Calculated properties

Formula & Space group & System & Functional & Remark & Result \\
\hline
AlIn3P2As2 & No. 38 & - & DFT-HSE06 & without LO-TO splitting & top zone-centre optical mode 366 cm^-1 \\
Hf3SiO8 & No. 215 & - & PET-OMAD-S (machine-learned potential) & - & bulk elastic modulus 244 GPa \\
InTi3 & No. 139 & - & r2SCAN+rVV10 & - & electronic density of states near the Fermi level (within about 0.2 eV) 0.796 states/eV per atom; Fermi-surface average of v_F 2.720 10⁵ m/s \\
ZnSiN2 (zinc silicon nitride) & No. 166 & +1% [11-20] uniaxial strain & DSH & - & calculated E_g 3.87 eV \\